Relaxed structures from a DFT study of Sn at the coincidence interface of Rh(111) with Ti-terminated TiN(111)

They can include metastable forms and reference structures, such as a clean host or a free molecule. Learned potentials proposed many of the starting structures, and made any amorphous part.

A slab (N39Rh96SnTi52, net moment 9 μB), relaxed in r2SCAN with the first 42 atoms held:
188
Lattice="10.7495 0 0 -5.3747 9.3093 0 0 0 33.36" pbc="T T F"
N -0.822 3.368 12.535
N 2.042 4.051 12.544
N -2.903 5.515 12.544
N -0.008 6.21 12.513
N 2.861 6.926 12.535
N -2.062 8.337 12.535
N 0.837 9.066 12.544
N 9.095 0.505 12.559
N 1.25 1.18 12.559
N 4.157 1.887 12.59
N 7.029 2.67 12.59
N 4.915 4.766 12.59
N 5.756 7.637 12.559
Ti 10.742 0.004 13.714
Ti 2.906 0.68 13.732
Ti 5.868 1.401 13.734
Ti 8.7 2.19 13.732
Ti 0.792 2.842 13.739
Ti 3.639 3.526 13.734
Ti 6.594 4.394 13.734
Ti -1.244 5.057 13.727
Ti 1.609 5.716 13.727
Ti 4.495 6.453 13.732
Ti -3.324 7.202 13.739
Ti -0.388 7.858 13.727
Ti 2.509 8.586 13.739
Rh -0.04 1.537 15.825
Rh -0.008 6.21 15.833
Rh 4.056 8.519 15.825
Rh -4.039 8.576 15.825
Rh 8.003 1.464 15.874
Rh 2.625 1.646 15.874
Rh -1.332 3.81 15.857
Rh 1.386 3.95 15.861
Rh -2.662 6.133 15.861
Rh 5.472 6.212 15.874
Rh 2.733 6.264 15.857
Rh 1.253 8.548 15.861
Rh -1.425 8.557 15.857
Rh 5.28 1.582 15.988
Rh 6.731 3.795 15.988
Rh 4.089 3.945 15.988
Sn 0.816 9.083 4.246
Ti 10.743 0.006 6.496
Ti 2.908 0.717 6.491
Ti 5.781 1.432 6.521
Ti 8.657 2.136 6.491
Ti 0.82 2.869 6.492
Ti 3.711 3.587 6.505
Ti 6.601 4.296 6.507
Ti -1.249 5.013 6.499
Ti 1.64 5.755 6.49
Ti 4.539 6.456 6.502
Ti -3.311 7.163 6.501
Ti -0.417 7.888 6.516
Ti 2.467 8.601 6.514
N 4.538 0.245 7.648
N 7.437 0.965 7.647
N -0.421 1.679 7.62
N 2.474 2.387 7.624
N 5.36 3.122 7.639
N 8.261 3.819 7.627
N 0.41 4.539 7.621
N 3.296 5.257 7.626
N 6.191 5.971 7.631
N -1.672 6.675 7.631
N 1.234 7.402 7.643
N 4.141 8.12 7.632
N -3.725 8.838 7.622
Ti 9.096 0.482 8.846
Ti 1.239 1.197 8.834
Ti -0.838 3.343 8.835
Ti 2.056 4.062 8.835
Ti 4.95 4.774 8.85
Ti -2.903 5.497 8.841
Ti -0.014 6.206 8.842
Ti 2.894 6.926 8.848
Ti 5.777 7.644 8.839
Ti -2.076 8.353 8.848
Ti 0.823 9.077 8.845
Ti 4.129 1.921 8.856
Ti 7.015 2.639 8.858
N 10.745 0.005 10.095
N 2.89 0.716 10.094
N 5.782 1.443 10.11
N 8.677 2.157 10.095
N 0.825 2.865 10.088
N 3.713 3.583 10.106
N 6.601 4.302 10.107
N -1.25 5.014 10.088
N 1.646 5.733 10.085
N 4.535 6.451 10.099
N -3.32 7.16 10.094
N -0.424 7.88 10.092
N 2.476 8.604 10.097
Ti -0.411 1.68 11.341
Ti 0.413 4.539 11.349
Ti 4.117 8.127 11.346
Ti -3.729 8.826 11.341
Ti 4.551 0.238 11.359
Ti 7.447 0.971 11.358
Ti 2.476 2.375 11.357
Ti 5.366 3.108 11.39
Ti 8.261 3.835 11.358
Ti 3.288 5.248 11.358
Ti 6.178 5.977 11.356
Ti -1.665 6.681 11.355
Ti 1.228 7.41 11.351
Rh 1.329 0.796 18.114
Rh 6.672 0.759 18.148
Rh 9.39 0.766 18.115
Rh 0.009 3.123 18.119
Rh 2.682 3.154 18.148
Rh -1.328 5.419 18.137
Rh 6.751 5.411 18.149
Rh 1.34 5.463 18.137
Rh -2.689 7.741 18.119
Rh -0.032 7.752 18.137
Rh 2.659 7.769 18.119
Rh 5.386 7.762 18.114
Rh 3.984 0.775 18.155
Rh 5.368 3.108 18.191
Rh 8.081 3.075 18.154
Rh 4.04 5.474 18.155
Rh 2.666 0 20.321
Rh 5.35 0.003 20.332
Rh 8.053 0.007 20.318
Rh 10.743 0.005 20.309
Rh -1.338 2.321 20.32
Rh 1.341 2.333 20.318
Rh 4.016 2.336 20.34
Rh 6.713 2.323 20.34
Rh 8.067 4.644 20.332
Rh 0.004 4.656 20.323
Rh 2.689 4.676 20.331
Rh 5.376 4.664 20.341
Rh -1.357 6.979 20.323
Rh 1.335 6.997 20.323
Rh 4.029 7.002 20.32
Rh 6.712 6.983 20.319
Rh -0.002 1.554 22.526
Rh 2.679 1.553 22.529
Rh 5.369 1.554 22.532
Rh 8.063 1.553 22.529
Rh -1.343 3.881 22.524
Rh 1.34 3.884 22.523
Rh 4.026 3.886 22.532
Rh 6.717 3.883 22.532
Rh -2.691 6.21 22.524
Rh -0.004 6.211 22.52
Rh 2.683 6.216 22.524
Rh 5.371 6.216 22.529
Rh -4.038 8.537 22.526
Rh -1.352 8.536 22.525
Rh 1.339 8.538 22.523
Rh 4.028 8.541 22.526
Rh 1.337 0.779 24.71
Rh 4.023 0.779 24.706
Rh 6.712 0.78 24.705
Rh 9.401 0.78 24.71
Rh -0.004 3.107 24.706
Rh 2.681 3.108 24.706
Rh 5.369 3.108 24.708
Rh 8.058 3.107 24.706
Rh -1.349 5.434 24.704
Rh 1.338 5.437 24.703
Rh 4.025 5.437 24.706
Rh 6.713 5.436 24.706
Rh -2.695 7.761 24.706
Rh -0.008 7.762 24.704
Rh 2.68 7.765 24.706
Rh 5.368 7.764 24.71
Rh -0.002 0.005 26.864
Rh 2.686 0.003 26.862
Rh 5.372 0.004 26.859
Rh 8.059 0.006 26.862
Rh -1.344 2.333 26.862
Rh 1.344 2.332 26.862
Rh 4.03 2.331 26.861
Rh 6.717 2.333 26.861
Rh -2.689 4.659 26.859
Rh -0.001 4.66 26.858
Rh 2.685 4.66 26.859
Rh 5.372 4.659 26.861
Rh -1.346 6.985 26.858
Rh 1.341 6.987 26.858
Rh 4.028 6.987 26.862
Rh 6.715 6.985 26.862

A slab (N39Rh96SnTi52, net moment 9.1 μB), relaxed in r2SCAN with the first 42 atoms held:
188
Lattice="10.7495 0 0 -5.3747 9.3093 0 0 0 33.36" pbc="T T F"
N -0.822 3.368 12.535
N 2.042 4.051 12.544
N -2.903 5.515 12.544
N -0.008 6.21 12.513
N 2.861 6.926 12.535
N -2.062 8.337 12.535
N 0.837 9.066 12.544
N 9.095 0.505 12.559
N 1.25 1.18 12.559
N 4.157 1.887 12.59
N 7.029 2.67 12.59
N 4.915 4.766 12.59
N 5.756 7.637 12.559
Ti 10.742 0.004 13.714
Ti 2.906 0.68 13.732
Ti 5.868 1.401 13.734
Ti 8.7 2.19 13.732
Ti 0.792 2.842 13.739
Ti 3.639 3.526 13.734
Ti 6.594 4.394 13.734
Ti -1.244 5.057 13.727
Ti 1.609 5.716 13.727
Ti 4.495 6.453 13.732
Ti -3.324 7.202 13.739
Ti -0.388 7.858 13.727
Ti 2.509 8.586 13.739
Rh -0.04 1.537 15.825
Rh -0.008 6.21 15.833
Rh 4.056 8.519 15.825
Rh -4.039 8.576 15.825
Rh 8.003 1.464 15.874
Rh 2.625 1.646 15.874
Rh -1.332 3.81 15.857
Rh 1.386 3.95 15.861
Rh -2.662 6.133 15.861
Rh 5.472 6.212 15.874
Rh 2.733 6.264 15.857
Rh 1.253 8.548 15.861
Rh -1.425 8.557 15.857
Rh 5.28 1.582 15.988
Rh 6.731 3.795 15.988
Rh 4.089 3.945 15.988
Sn 7.412 0.947 4.23
Ti 10.727 0.009 6.487
Ti 2.888 0.728 6.497
Ti 5.798 1.433 6.537
Ti 8.656 2.137 6.529
Ti 0.817 2.875 6.499
Ti 3.709 3.579 6.505
Ti 6.611 4.287 6.495
Ti -1.247 5.011 6.496
Ti 1.654 5.732 6.499
Ti 4.535 6.448 6.497
Ti -3.317 7.164 6.491
Ti -0.411 7.893 6.489
Ti 2.469 8.618 6.532
N 4.534 0.238 7.632
N -0.412 1.675 7.627
N 2.472 2.39 7.632
N 5.363 3.117 7.635
N 8.259 3.831 7.632
N 0.409 4.541 7.628
N 3.301 5.252 7.632
N 6.19 5.969 7.619
N -1.661 6.688 7.615
N 1.228 7.398 7.628
N 4.134 8.118 7.629
N -3.73 8.836 7.615
N 7.434 0.962 7.694
Ti 1.236 1.194 8.836
Ti -0.838 3.347 8.842
Ti 2.059 4.058 8.84
Ti 4.953 4.778 8.846
Ti -2.906 5.499 8.834
Ti -0.01 6.211 8.833
Ti 2.887 6.926 8.843
Ti 5.78 7.642 8.834
Ti -2.074 8.359 8.835
Ti 9.101 0.482 8.855
Ti 4.131 1.913 8.852
Ti 7.016 2.645 8.864
Ti 0.815 9.068 8.854
N 10.746 0.003 10.097
N 2.889 0.714 10.096
N 5.78 1.441 10.11
N 8.679 2.16 10.102
N 0.826 2.865 10.091
N 3.715 3.583 10.105
N 6.602 4.306 10.107
N -1.25 5.017 10.086
N 1.645 5.732 10.087
N 4.536 6.45 10.096
N -3.321 7.162 10.091
N -0.425 7.879 10.09
N 2.473 8.602 10.097
Ti -0.41 1.681 11.344
Ti 0.413 4.54 11.349
Ti -1.666 6.682 11.349
Ti 4.118 8.124 11.344
Ti -3.729 8.824 11.339
Ti 4.55 0.238 11.361
Ti 7.446 0.971 11.36
Ti 2.477 2.375 11.357
Ti 5.365 3.108 11.389
Ti 8.262 3.837 11.36
Ti 3.289 5.249 11.358
Ti 6.178 5.977 11.356
Ti 1.229 7.409 11.353
Rh 1.329 0.796 18.114
Rh 6.672 0.759 18.148
Rh 9.39 0.765 18.114
Rh 0.009 3.123 18.119
Rh 2.682 3.154 18.148
Rh -1.328 5.418 18.137
Rh 6.751 5.411 18.149
Rh 1.34 5.463 18.137
Rh -2.689 7.741 18.119
Rh -0.032 7.752 18.137
Rh 2.659 7.769 18.119
Rh 5.386 7.762 18.114
Rh 3.984 0.775 18.155
Rh 5.368 3.108 18.191
Rh 8.081 3.075 18.154
Rh 4.04 5.474 18.155
Rh 2.666 0 20.321
Rh 5.35 0.003 20.332
Rh 8.053 0.007 20.318
Rh 10.743 0.005 20.309
Rh -1.338 2.321 20.32
Rh 1.341 2.333 20.318
Rh 4.016 2.336 20.34
Rh 6.713 2.323 20.34
Rh 8.067 4.644 20.332
Rh 0.004 4.656 20.323
Rh 2.689 4.676 20.331
Rh 5.376 4.664 20.34
Rh -1.357 6.979 20.323
Rh 1.335 6.997 20.323
Rh 4.029 7.002 20.32
Rh 6.712 6.983 20.319
Rh -0.002 1.554 22.526
Rh 2.679 1.553 22.529
Rh 5.369 1.554 22.532
Rh 8.063 1.553 22.529
Rh -1.343 3.881 22.524
Rh 1.341 3.884 22.523
Rh 4.026 3.886 22.532
Rh 6.717 3.883 22.532
Rh -2.691 6.21 22.524
Rh -0.004 6.211 22.52
Rh 2.684 6.216 22.524
Rh 5.371 6.216 22.529
Rh -4.038 8.537 22.526
Rh -1.352 8.536 22.525
Rh 1.339 8.538 22.523
Rh 4.028 8.541 22.526
Rh 1.337 0.779 24.71
Rh 4.023 0.779 24.706
Rh 6.712 0.78 24.705
Rh 9.401 0.78 24.71
Rh -0.004 3.107 24.706
Rh 2.681 3.108 24.706
Rh 5.369 3.108 24.707
Rh 8.058 3.107 24.706
Rh -1.349 5.434 24.704
Rh 1.338 5.437 24.703
Rh 4.025 5.437 24.706
Rh 6.713 5.436 24.706
Rh -2.695 7.761 24.706
Rh -0.008 7.762 24.703
Rh 2.681 7.765 24.706
Rh 5.368 7.764 24.71
Rh -0.002 0.005 26.864
Rh 2.686 0.003 26.862
Rh 5.372 0.004 26.859
Rh 8.059 0.006 26.862
Rh -1.344 2.333 26.862
Rh 1.344 2.332 26.862
Rh 4.03 2.331 26.861
Rh 6.717 2.333 26.861
Rh -2.689 4.659 26.859
Rh 0 4.66 26.858
Rh 2.686 4.66 26.859
Rh 5.372 4.659 26.861
Rh -4.034 6.985 26.862
Rh -1.346 6.985 26.858
Rh 1.341 6.987 26.858
Rh 4.028 6.987 26.862

A slab (N39Rh95SnTi52, net moment 13 μB), relaxed in r2SCAN with the first 42 atoms held:
187
Lattice="10.7495 0 0 -5.3747 9.3093 0 0 0 33.36" pbc="T T F"
N -0.822 3.368 12.535
N 2.042 4.051 12.544
N -2.903 5.515 12.544
N -0.008 6.21 12.513
N 2.861 6.926 12.535
N -2.062 8.337 12.535
N 0.837 9.066 12.544
N 9.095 0.505 12.559
N 1.25 1.18 12.559
N 4.157 1.887 12.59
N 7.029 2.67 12.59
N 4.915 4.766 12.59
N 5.756 7.637 12.559
Ti 10.742 0.004 13.714
Ti 2.906 0.68 13.732
Ti 5.868 1.401 13.734
Ti 8.7 2.19 13.732
Ti 0.792 2.842 13.739
Ti 3.639 3.526 13.734
Ti 6.594 4.394 13.734
Ti -1.244 5.057 13.727
Ti 1.609 5.716 13.727
Ti 4.495 6.453 13.732
Ti -3.324 7.202 13.739
Ti -0.388 7.858 13.727
Ti 2.509 8.586 13.739
Rh -0.04 1.537 15.825
Rh -0.008 6.21 15.833
Rh 4.056 8.519 15.825
Rh -4.039 8.576 15.825
Rh 8.003 1.464 15.874
Rh 2.625 1.646 15.874
Rh -1.332 3.81 15.857
Rh 1.386 3.95 15.861
Rh -2.662 6.133 15.861
Rh 5.472 6.212 15.874
Rh 2.733 6.264 15.857
Rh 1.253 8.548 15.861
Rh -1.425 8.557 15.857
Rh 5.28 1.582 15.988
Rh 6.731 3.795 15.988
Rh 4.089 3.945 15.988
Ti 10.741 0.005 6.501
Ti 2.886 0.721 6.504
Ti 5.779 1.438 6.508
Ti 8.673 2.152 6.504
Ti 0.819 2.868 6.503
Ti 3.713 3.585 6.508
Ti 6.606 4.3 6.508
Ti -1.249 5.016 6.504
Ti 1.647 5.734 6.503
Ti 4.54 6.449 6.504
Ti -3.317 7.165 6.503
Ti -0.423 7.883 6.503
Ti 2.472 8.599 6.503
N 4.541 0.244 7.633
N 7.434 0.962 7.633
N -0.42 1.676 7.63
N 2.475 2.39 7.633
N 5.367 3.107 7.637
N 8.26 3.824 7.633
N 0.407 4.538 7.63
N 3.3 5.255 7.633
N 6.191 5.971 7.633
N -1.664 6.688 7.63
N 1.233 7.406 7.63
N 4.125 8.121 7.63
N -3.729 8.835 7.63
Ti 9.088 0.485 8.842
Ti 1.235 1.196 8.842
Ti -0.837 3.348 8.843
Ti 2.059 4.058 8.843
Ti -2.905 5.497 8.843
Ti -0.008 6.211 8.838
Ti 2.886 6.925 8.843
Ti 5.778 7.642 8.842
Ti -2.073 8.36 8.843
Ti 0.823 9.077 8.843
Ti 4.13 1.913 8.851
Ti 7.02 2.633 8.851
Ti 4.952 4.776 8.851
N 10.741 0.004 10.096
N 2.889 0.716 10.098
N 5.783 1.44 10.106
N 8.677 2.158 10.098
N 0.825 2.866 10.093
N 3.715 3.581 10.106
N 6.603 4.301 10.106
N -1.249 5.017 10.089
N 1.646 5.733 10.089
N 4.534 6.449 10.098
N -3.321 7.162 10.093
N -0.421 7.882 10.089
N 2.472 8.604 10.093
Ti -0.411 1.68 11.343
Ti 4.117 8.126 11.343
Ti -3.729 8.825 11.343
Ti 4.551 0.237 11.361
Ti 7.446 0.971 11.36
Ti 2.477 2.375 11.359
Ti 5.367 3.107 11.387
Ti 8.26 3.836 11.36
Ti 0.413 4.539 11.352
Ti 3.289 5.249 11.361
Ti 6.177 5.977 11.359
Ti -1.665 6.681 11.352
Ti 1.229 7.411 11.352
Rh 1.33 0.797 18.115
Rh 6.669 0.761 18.149
Rh 9.39 0.769 18.117
Rh 0.01 3.124 18.115
Rh 2.682 3.154 18.148
Rh -1.328 5.419 18.142
Rh 6.751 5.41 18.146
Rh 1.339 5.462 18.134
Rh -2.688 7.742 18.116
Rh -0.034 7.754 18.134
Rh 2.657 7.768 18.121
Rh 5.388 7.76 18.116
Rh 3.983 0.776 18.156
Rh 5.368 3.108 18.192
Rh 8.079 3.076 18.152
Rh 4.04 5.471 18.156
Rh 2.666 0.001 20.323
Rh 5.348 0.004 20.334
Rh 8.052 0.008 20.319
Rh 10.743 0.005 20.311
Rh 1.341 2.334 20.32
Rh 4.016 2.337 20.343
Rh 6.712 2.324 20.343
Rh 9.412 2.311 20.308
Rh 8.066 4.644 20.333
Rh 0.004 4.657 20.323
Rh 2.688 4.676 20.333
Rh 5.376 4.665 20.343
Rh -1.358 6.979 20.323
Rh 1.342 7.003 20.31
Rh 4.028 7.004 20.321
Rh 6.703 6.99 20.306
Rh -0.002 1.551 22.526
Rh 2.677 1.554 22.534
Rh 5.37 1.554 22.537
Rh 8.062 1.55 22.529
Rh -1.344 3.858 22.503
Rh 1.336 3.887 22.529
Rh 4.025 3.888 22.537
Rh 6.721 3.886 22.538
Rh -2.711 6.222 22.502
Rh 0.016 6.223 22.496
Rh 2.686 6.218 22.525
Rh 5.367 6.219 22.529
Rh -4.041 8.54 22.526
Rh -1.353 8.532 22.53
Rh 1.341 8.541 22.523
Rh 4.028 8.541 22.53
Rh 1.338 0.781 24.718
Rh 4.022 0.785 24.716
Rh 6.711 0.781 24.713
Rh 9.401 0.777 24.716
Rh 0.015 3.078 24.724
Rh 2.683 3.107 24.715
Rh 5.364 3.107 24.718
Rh 8.037 3.076 24.723
Rh 1.373 5.437 24.72
Rh 4.024 5.437 24.714
Rh 6.676 5.435 24.723
Rh -2.713 7.794 24.724
Rh 0.009 7.795 24.721
Rh 2.684 7.768 24.712
Rh 5.364 7.767 24.716
Sn -1.35 5.434 24.757
Rh 2.68 0.01 26.881
Rh 5.375 0.012 26.877
Rh 8.06 0.007 26.869
Rh 10.744 0.004 26.871
Rh -1.345 2.337 26.879
Rh 1.346 2.325 26.881
Rh 4.029 2.332 26.874
Rh 6.712 2.326 26.879
Rh 0.026 4.644 26.929
Rh 8.031 4.644 26.93
Rh 2.692 4.661 26.877
Rh 5.363 4.661 26.88
Rh -4.032 6.984 26.879
Rh -1.346 7.019 26.929
Rh 1.338 6.988 26.874
Rh 4.027 6.99 26.869

A slab (N39Rh96SnTi52, net moment 9.1 μB), relaxed in r2SCAN with the first 42 atoms held:
188
Lattice="10.7495 0 0 -5.3747 9.3093 0 0 0 33.36" pbc="T T F"
N -0.822 3.368 12.535
N 2.042 4.051 12.544
N -2.903 5.515 12.544
N -0.008 6.21 12.513
N 2.861 6.926 12.535
N -2.062 8.337 12.535
N 0.837 9.066 12.544
N 9.095 0.505 12.559
N 1.25 1.18 12.559
N 4.157 1.887 12.59
N 7.029 2.67 12.59
N 4.915 4.766 12.59
N 5.756 7.637 12.559
Ti 10.742 0.004 13.714
Ti 2.906 0.68 13.732
Ti 5.868 1.401 13.734
Ti 8.7 2.19 13.732
Ti 0.792 2.842 13.739
Ti 3.639 3.526 13.734
Ti 6.594 4.394 13.734
Ti -1.244 5.057 13.727
Ti 1.609 5.716 13.727
Ti 4.495 6.453 13.732
Ti -3.324 7.202 13.739
Ti -0.388 7.858 13.727
Ti 2.509 8.586 13.739
Rh -0.04 1.537 15.825
Rh -0.008 6.21 15.833
Rh 4.056 8.519 15.825
Rh -4.039 8.576 15.825
Rh 8.003 1.464 15.874
Rh 2.625 1.646 15.874
Rh -1.332 3.81 15.857
Rh 1.386 3.95 15.861
Rh -2.662 6.133 15.861
Rh 5.472 6.212 15.874
Rh 2.733 6.264 15.857
Rh 1.253 8.548 15.861
Rh -1.425 8.557 15.857
Rh 5.28 1.582 15.988
Rh 6.731 3.795 15.988
Rh 4.089 3.945 15.988
Sn 5.36 3.096 4.233
Ti 10.741 0.005 6.488
Ti 2.897 0.732 6.489
Ti 5.775 1.457 6.536
Ti 8.659 2.156 6.49
Ti 0.822 2.873 6.496
Ti 3.733 3.579 6.536
Ti 6.591 4.287 6.535
Ti -1.251 5.023 6.499
Ti 1.642 5.729 6.5
Ti 4.544 6.435 6.49
Ti -3.314 7.161 6.496
Ti -0.416 7.881 6.5
Ti 2.467 8.599 6.496
N 4.535 0.237 7.632
N 7.443 0.959 7.632
N -0.421 1.677 7.616
N 2.469 2.384 7.631
N 8.268 3.823 7.631
N 0.403 4.539 7.628
N 3.296 5.263 7.632
N 6.19 5.979 7.631
N -1.662 6.69 7.628
N 1.234 7.403 7.628
N 4.125 8.119 7.615
N -3.727 8.835 7.615
N 5.367 3.107 7.698
Ti 9.09 0.484 8.834
Ti 1.234 1.195 8.833
Ti -0.836 3.345 8.837
Ti 2.06 4.057 8.843
Ti -2.907 5.497 8.843
Ti -0.008 6.21 8.836
Ti 2.888 6.926 8.837
Ti 5.778 7.643 8.834
Ti -2.075 8.36 8.837
Ti 0.823 9.078 8.843
Ti 4.122 1.904 8.864
Ti 7.032 2.631 8.863
Ti 4.948 4.788 8.863
N 10.742 0.004 10.093
N 2.886 0.713 10.099
N 5.783 1.438 10.11
N 8.681 2.156 10.099
N 0.825 2.864 10.091
N 3.713 3.582 10.11
N 6.605 4.303 10.11
N -1.248 5.016 10.087
N 1.647 5.734 10.087
N 4.533 6.454 10.099
N -3.323 7.163 10.091
N -0.423 7.882 10.087
N 2.474 8.605 10.091
Ti -0.412 1.68 11.339
Ti 0.413 4.539 11.349
Ti -1.666 6.681 11.349
Ti 1.229 7.411 11.349
Ti 4.118 8.126 11.339
Ti -3.729 8.826 11.339
Ti 4.551 0.236 11.362
Ti 7.447 0.969 11.36
Ti 2.475 2.375 11.36
Ti 5.367 3.107 11.387
Ti 8.262 3.837 11.362
Ti 3.287 5.25 11.362
Ti 6.179 5.978 11.36
Rh 1.329 0.796 18.114
Rh 6.672 0.759 18.148
Rh 9.39 0.765 18.114
Rh 0.009 3.123 18.119
Rh 2.682 3.153 18.148
Rh -1.328 5.418 18.137
Rh 6.751 5.411 18.149
Rh 1.34 5.462 18.137
Rh -2.689 7.74 18.119
Rh -0.032 7.752 18.137
Rh 2.659 7.769 18.119
Rh 5.386 7.762 18.114
Rh 3.984 0.775 18.155
Rh 5.368 3.108 18.191
Rh 8.081 3.075 18.154
Rh 4.04 5.473 18.155
Rh 2.666 0 20.321
Rh 5.35 0.003 20.332
Rh 8.053 0.006 20.318
Rh 10.743 0.004 20.309
Rh -1.338 2.321 20.32
Rh 1.341 2.333 20.318
Rh 4.016 2.335 20.34
Rh 6.713 2.322 20.34
Rh 8.067 4.643 20.332
Rh 0.005 4.656 20.323
Rh 2.689 4.676 20.331
Rh 5.376 4.664 20.341
Rh -1.357 6.979 20.323
Rh 1.335 6.997 20.323
Rh 4.029 7.002 20.32
Rh 6.712 6.983 20.319
Rh -0.002 1.553 22.526
Rh 2.679 1.553 22.529
Rh 5.369 1.554 22.532
Rh 8.063 1.553 22.529
Rh -1.343 3.881 22.524
Rh 1.341 3.884 22.523
Rh 4.026 3.885 22.532
Rh 6.718 3.882 22.532
Rh -2.691 6.21 22.524
Rh -0.004 6.21 22.52
Rh 2.683 6.215 22.524
Rh 5.371 6.216 22.529
Rh -4.038 8.537 22.526
Rh -1.352 8.535 22.525
Rh 1.339 8.538 22.523
Rh 4.028 8.54 22.526
Rh 1.337 0.779 24.71
Rh 4.023 0.779 24.706
Rh 6.712 0.779 24.705
Rh 9.401 0.78 24.71
Rh -0.004 3.107 24.706
Rh 2.681 3.107 24.706
Rh 5.369 3.108 24.707
Rh 8.058 3.106 24.706
Rh -1.349 5.433 24.704
Rh 1.338 5.436 24.703
Rh 4.025 5.437 24.706
Rh 6.713 5.435 24.706
Rh -2.695 7.761 24.706
Rh -0.008 7.761 24.704
Rh 2.681 7.764 24.706
Rh 5.368 7.763 24.71
Rh -0.002 0.004 26.864
Rh 2.686 0.002 26.862
Rh 5.372 0.004 26.859
Rh 8.059 0.006 26.862
Rh -1.344 2.333 26.862
Rh 1.344 2.331 26.862
Rh 4.03 2.33 26.861
Rh 6.717 2.332 26.861
Rh -2.689 4.658 26.859
Rh 0 4.659 26.858
Rh 2.686 4.659 26.859
Rh 5.372 4.659 26.861
Rh -1.346 6.985 26.858
Rh 1.341 6.987 26.858
Rh 4.028 6.987 26.862
Rh 6.715 6.985 26.862
